Simulation summary

## low-density amorphous InGaZnO4 (4.75 g/cm³), O atom (neighbours Ga at 1.85 Å (which has 4 O), Zn at 1.91 Å (3 O), Ga at 1.92 Å (3 O); 3.11 Å from the defect) at an O vacancy holding two H (charge +1; as H2; the missing O was bonded to 1 Ga and 2 Zn; nearest metals Ga at 1.8 Å, Zn at 2.6 Å, Zn at 2.8 Å, In at 3.1 Å and Ga at 3.7 Å)
DFT-r2SCAN results
remark: a learned potential made the glass; the structure isn't a minimum in HSE06; this form is never the stable one in HSE06
s-channel spin population in the atom's projector augmented-wave sphere: 0.011 electrons
p-projected spin density integrated over the atomic PAW sphere: 0.065 electrons